First-principles data

Ca2Ni12As7 [P-6], r2SCAN structure by r2SCAN + Boltzmann transport with a constant relaxation time (remark: this method missed its lab check on Hall coefficients for a constant mean free path; the mean Hall coefficient's sign depends on the scattering that is assumed; so anisotropic that a polycrystal's value can lie far from the mean) => weak-field ordinary Hall coefficient at 295 K with the magnetic field along the a axis 2.08 ×10⁻¹⁰ m³/C, ordinary Hall coefficient R0 in the low-field limit (T = 295 K, H ∥ c, negative for electrons) -3.64 ×10⁻¹⁰ m³/C, orientationally averaged weak-field ordinary Hall coefficient at 295 K 0.175 ×10⁻¹⁰ m³/C
IGZO (InGaZnO4) [P2/m], Au at the Ga position, Ga and Zn ordered in rows, charge +1, spin 1/2, about Cs symmetry, nucleus: O with 2 Ga at 1.90 Å and 1 Zn at 2.02 Å, 2.64 Å from the atom with the most spin, mean of 2 alike by PBEsol on HSE06 geometries => isotropic ¹⁷O HFCC -1.92 MHz, ¹⁷O axial hyperfine parameter b with A∥ = a + 2b -5.33 MHz, ¹⁷O NQCC 4.48 MHz, spin-up minus spin-down electron count in the atom's Voronoi cell 0.031 electrons
amorphous InGaZnO_x (In/Ga/Zn molar ratio 3/1/2), O atom (bonded to 3 In; 2.73 Å from the defect) at an O vacancy holding one H (charge -1; as H on metal; the missing O was bonded to 2 In, 1 Ga and 1 Zn; nearest metals Ga at 1.9 Å, Zn at 1.9 Å, In at 2.1 Å, In at 2.3 Å and In at 3.7 Å) by r2SCAN (remark: such values missed their lab check; a learned potential made the glass; metals trap two of the electrons, and in HSE06 such forms are almost never as stable as charge +1) => ¹⁷O C_Q 4.94 MHz, quadrupolar asymmetry parameter ηQ 0.56
surface reaction SiHCl2_ads → SiCl2_ads + H_ads on C54-type TiSi2(131) terminated by both Si and Ti atoms (axis convention a < b < c) by optB88-vdW//rev-vdW-DF2 (remark: not checked against measurements) => reaction energy with each species adsorbed separately -0.25 eV
isolated system of one neutral nitrogen atom and one neutral xenon atom, lowest electronic state found, relative to the separate atoms by scalar-relativistic PBE0 (remark: not checked against measurements) => pair interaction energy at an interatomic distance of 1.1 Å 46.41 eV, pair interaction energy at an interatomic distance of 1.2 Å 28.94 eV, pair interaction energy at an interatomic distance of 1.3 Å 18.04 eV, pair interaction energy at an interatomic distance of 1.4 Å 11.33 eV, pair interaction energy at an interatomic distance of 1.5 Å 7.251 eV, pair interaction energy at an interatomic distance of 1.6 Å 4.810 eV
an adlayer of Al(CH3) on Rh(211), 1.07 nm² cell by r2SCAN+rVV10//rev-vdW-DF2 (remark: not checked against measurements; the slab's lower magnetic state isn't used) => mean formation energy per adsorbate at 10.3 per nm², against Al(s), CH4(g) and H2(g) -1.45 eV, mean formation energy per adsorbate at 11.2 per nm², against Al(s), CH4(g) and H2(g) -1.28 eV
clean W(110), reaction Ta(NtBu)(NMe2)3 → Ta(NtBu)(NMe2)2* + NMe2* (Ta(NtBu)(NMe2)3 = (tert-butylimido)tris(dimethylamido)tantalum) at a full inhibitor layer of (dimethylamino)trimethylsilane (bound by SiMe3(NMe2) → SiC5H14N* + ½ H2; 2.0 per nm²), less one molecule per cell,, 1.48 nm² cell, gas at 10 Pa by transition-state theory on r2SCAN+rVV10 (remark: not checked against measurements; with estimated vibrations) => activation energy for reaction out of the adsorbed state from the Arrhenius equation at 250 °C 0.68 eV, lg(A/s⁻¹) for the forward reaction of the adsorbed reactant, T = 250 °C 13.1, log10[k(250 °C)/s⁻¹] for the adsorbed precursor state reacting 6.6, log10 kr (reverse reaction, kr in s⁻¹) at 250 °C 6.1, log10 of the forward turnover frequency in s⁻¹ at 250 °C, neglecting the reverse reaction 4.1
boron nitride (BN) [F-43m], pair made of O at the N position and C at the N position, in its lowest form at each charge by r2SCAN (remark: one charge would lose its carrier to a band; not checked against measurements) => donor level (0/+) above Ev -0.10 eV, pressure coefficient of ε(+1/0) − EV -1 meV/GPa, rate of change with pressure of EC − ET for the (+1/0) level 4 meV/GPa
monoclinic hafnia [P21/c], Cr at the Hf position, net spin 3 μB at charge -1 and 4 μB at charge -2 by HSE06 (remark: one vibration describes it poorly; the host also self-traps holes; from an extrapolated curve; such barriers missed their lab check, and real ones can be far lower) => classical hole capture barrier at charge -2 from the configuration coordinate diagram 2.32 eV
Si2H6 on the bare Ta-terminated θ-TaN(0001) surface, coverage 1.12 per nm², intact by RPBE (remark: the same calculation in r2SCAN+rVV10 missed its lab check; partly dissociated, with a bond stretched by over 18%; the surface is metastable, as it has a lower form; at best metastable, as a reacted form is lower in r2SCAN+rVV10) => adsorption energy E_ads (negative = exothermic) -4.33 eV
monoclinic HfO2(010) between W(110) electrodes with 5.6 more O per nm², O atom (bonded to 1 Hf at 2.11 Å and 3 W at 2.12 to 2.18 Å; 2.8 Å from the defect's centre; 1.2 Å outside the electrode's outer plane) at a W vacancy (in the electrode's outer plane) in a stack by PBEsol ΔSCF on r2SCAN geometries (remark: atoms' shifts narrowly missed their lab check; one small model of the interface; the oxide's binding energies are probably too high) => binding energy of the oxygen 1s core level from the Fermi energy, calibrated using one experimental line 532.01 eV
bare CoSi2(111), ending in a Si-Co-Si trilayer, Br atom (bonded to Si and Co of the surface) of adsorbed atomic Br, coverage 0.91 per nm² by RPBE ΔSCF on r2SCAN+rVV10 geometries (remark: not checked against measurements) => ΔBE(Br 3d5/2) vs. Br bonded to H in HBr(g) (adsorbate-free surface work function Φ added) -3.25 eV